Calculated properties

| formula | system | method | remark | net atomic charge on the attacked B (Bader) [e] | Bader charge of the leaving nitrogen [e] |
|---|---|---|---|---|---|
| trigonally bonded (sp²) a-BN | reaction B-N + HBr → B-Br + H-N of one molecule with one B-N bond, before the molecule arrives at one representative 1.48 Å B–N bond, attacked B coordinated by 3 N, leaving N by 3 B at 105° and 108° to that bond | r2SCAN+rVV10 | the glass is a bond-switching model | 2.27 | -2.28 |